Computed values

LaPdIn5 intermetallic (#123) by phonons alone in r²SCAN, at 300 K → conduction-electron mean free path at 300 K calculated with r2SCAN plus any correction for spin-orbit interaction 8.4 nm, electron-phonon resistivity ρ_e-ph at T = 300 K 18.04 uOhm cm
Sc6Ni5 (Immm) by phonons alone in r²SCAN, at 300 K → conduction-electron mean free path at 300 K calculated with r2SCAN plus any correction for spin-orbit interaction 5.7 nm, ρ_ph(300 K) from r2SCAN with any SOC correction 29.91 uOhm cm
α-ThSi2-type LaSi2 (#141) by phonons alone in r²SCAN, at 300 K → conduction-electron mean free path at 300 K calculated with r2SCAN plus any correction for spin-orbit interaction 7.1 nm, ρ_ph(300 K) from r2SCAN with any SOC correction 22.27 uOhm cm
tantalum molybdenum boride TaMoB2 (#38) by the Boltzmann equation for a metal (on r²SCAN's electron-phonon coupling, with PBEsol's spin-orbit correction) → conduction-electron mean free path at 300 K calculated with r2SCAN plus any correction for spin-orbit interaction 6.9 nm, electron-phonon resistivity ρ_e-ph at T = 300 K 15.56 uOhm cm, r2SCAN resistivity of a square wire of width 8 nm at 300 K, including any spin-orbit correction 22.9 uOhm cm, τ_Drude (300 K, r2SCAN, SOC-corrected where applicable) 9.0 fs, resistivity anisotropy ρ_max/ρ_min (r2SCAN, with any spin-orbit correction) 1.62, r2SCAN electron-phonon resistivity at 300 K in the lowest-resistivity direction, including any SOC correction 13.19 uOhm cm